- Zr3NbFe8 [P-4m2], (101) surface: r²SCAN+rVV10 surface energy per unit area 2.7 J m-2
- Li2Fe2Ru2O9 [Pbcn], (112) surface: DFT-r2SCAN (remark: perhaps lowered by a distortion) surface energy per unit area 1.1 J m-2
- Y2ScBi2Te (yttrium scandium bismuth telluride) [P6_3/mmc, no. 194], (10-10) slab: DFT-r2SCAN surface energy per unit area 0.7 J m-2
- Ba8Ta9O27 [P4/mmm], (310) surface: DFT-r2SCAN surface energy per unit area 1.3 J m-2
- Co3Si [I4/mcm], (100) surface: DFT-r2SCAN surface energy per unit area 2.2 J m-2
- Fe2Al9 intermetallic [P2_1/c, no. 14], (11-1) slab: DFT-r2SCAN surface energy per unit area 1.4 J m-2
- MnFeB [P63mc], (10-10) surface, no spin: DFT-PBEsol surface energy per unit area 3.4 J m-2
- Nb2Fe intermetallic [I4/mmm, no. 139], (213) slab: DFT-PBEsol surface energy per unit area 2.6 J m-2
- Ga2 Li1 Sb1 Se2 [I-4m2, no. 119], (116) slab: r²SCAN+rVV10 surface energy per unit area 0.5 J m-2
- KMn4As3 (potassium manganese arsenide) [P4/mmm, no. 123], (001) slab: DFT-r2SCAN (remark: may be polar) surface energy per unit area 0.7 J m-2
- Co4 In2 Pd2 Sc3 Sn1 [Immm, no. 71], (110) slab: r²SCAN+rVV10 surface energy per unit area 1.9 J m-2
- AuIrO2 (gold iridium oxide) [R-3m, no. 166], (10-17) slab: DFT-r2SCAN (remark: may be polar) surface energy per unit area 1.0 J m-2